{"formula": "Hf2ZrRuN4", "sg": "Pmmm", "case": "under biaxial strain of -1.6% in the (001) plane", "xc": "GGA-PBE", "calculated band gap [eV]": 0.00}
{"formula": "lanthanum zirconium oxide", "sg": "Fd-3m", "case": "uniaxial [110] strain of -3%", "xc": "GGA-PBE", "calculated band gap [eV]": 3.82}
{"formula": "LaYNi2O6", "sg": "P4/mmm", "xc": "r2SCAN meta-GGA", "calculated band gap [eV]": 0.00}
{"formula": "spinel CdY2Se4", "case": "+0.75% shear deformation between [110] and [001]", "xc": "HSE06@PBE", "calculated band gap [eV]": 1.48}